Simulation summary

## MoSi2 (I4/mmm, tetragonal), B_{i} defect, p(B2H6) = p(H2) = 1 bar, assuming no compound formation
r²SCAN results
remark: not checked against measurements
base-10 logarithm of the solid solubility of boron at 100 °C in atoms per matrix atom: -22.3
base-10 logarithm of the solid solubility of boron at 400 °C in atoms per matrix atom: -10.2
base-10 logarithm of the solid solubility of boron at 800 °C in atoms per matrix atom: -4.4

## RuO2 (P42/mnm, tetragonal), B_{i} defect, p(B2H6) = p(H2) = 1 bar, assuming no compound formation
r2SCAN+rVV10 on rescaled r2SCAN geometries results
remark: not checked against measurements; run without spin, though r2SCAN would give the crystal moments; beyond the dilute limit, so only a formal value
base-10 logarithm of the solid solubility of boron at 100 °C in atoms per matrix atom: 33.7
base-10 logarithm of the solid solubility of boron at 400 °C in atoms per matrix atom: 20.8
base-10 logarithm of the solid solubility of boron at 800 °C in atoms per matrix atom: 14.9

## Fe (Im-3m, cubic), B bound to a monovacancy, FM order, equilibrium vacancy population, B2H6/H2 mixture at 1 bar per gas, ignoring compound formation
PBEsol on rescaled RPBE geometries results
remark: not checked against measurements; beyond the dilute limit, so only a formal value
base-10 logarithm of the solid solubility of boron at 100 °C in atoms per matrix atom: 0.4
base-10 logarithm of the solid solubility of boron at 400 °C in atoms per matrix atom: 3.1
base-10 logarithm of the solid solubility of boron at 800 °C in atoms per matrix atom: 4.5

## CoSi (P213, cubic), B_{i} defect, p(B2H6) = p(H2) = 1 bar, assuming no compound formation
RPBE on rescaled r2SCAN geometries results
remark: not checked against measurements
base-10 logarithm of the solid solubility of boron at 100 °C in atoms per matrix atom: -30.5
base-10 logarithm of the solid solubility of boron at 400 °C in atoms per matrix atom: -14.9
base-10 logarithm of the solid solubility of boron at 800 °C in atoms per matrix atom: -7.5

## Ta2C (P-3m1), interstitial B, under 1 bar each of B2H6 and H2, if no compound forms
PBEsol on rescaled r2SCAN geometries results
remark: not checked against measurements; beyond the dilute limit, so only a formal value
base-10 logarithm of the solid solubility of boron at 100 °C in atoms per matrix atom: 7.4
base-10 logarithm of the solid solubility of boron at 400 °C in atoms per matrix atom: 6.2
base-10 logarithm of the solid solubility of boron at 800 °C in atoms per matrix atom: 5.8